Calculated properties

At the r2SCAN+U level, YMoO$_{3}$ (Pnma) shows a shear modulus of 71 GPa and a modulus of elasticity in tension of 190 GPa.

At the DFT (r2SCAN) level, Sm2CrCo3Si4 (P-4m2) shows a shear modulus of 68 GPa and a modulus of elasticity in tension of 171 GPa.

At the DFT (r2SCAN) level, Sr2N2S (I41/amd) shows a shear modulus of 36 GPa and a modulus of elasticity in tension of 90 GPa.

At the DFT (r2SCAN) level, Mg2RuO4 (P4122) shows a shear modulus of 67 GPa and a modulus of elasticity in tension of 177 GPa.

According to DFT (r2SCAN), Zn$_{2}$VN$_{3}$ (Cmc2$_{1}$) has a shear modulus of 67 GPa and a modulus of elasticity in tension of 178 GPa.

At the r2SCAN+rVV10 level, Fe$_{2}$(S$_{2}$)(SO$_{4}$)$_{2}$·22H$_{2}$O (P-1) shows a shear modulus of 7 GPa and a modulus of elasticity in tension of 19 GPa.

According to DFT (r2SCAN), Th2NiC (Cmcm) has a shear modulus of 44 GPa and a modulus of elasticity in tension of 116 GPa.

According to DFT (r2SCAN), Nb4As3 (Cmcm) has a shear modulus of 84 GPa and a modulus of elasticity in tension of 217 GPa.

According to DFT (r2SCAN), W$_{2}$Al$_{4}$Si (C2/m) has a shear modulus of 131 GPa and a modulus of elasticity in tension of 314 GPa.

At the r2SCAN+U level, CaCu$_{3}$Ge$_{4}$O$_{12}$ (Im-3) shows a shear modulus of 140 GPa and a modulus of elasticity in tension of 351 GPa.

According to DFT (r2SCAN), Sc$_{2}$Sn (I4/mmm) has a shear modulus of 40 GPa and a modulus of elasticity in tension of 101 GPa.

According to r2SCAN+rVV10, rock-salt SrTe (Fm-3m) has a shear modulus of 23 GPa and a modulus of elasticity in tension of 58 GPa.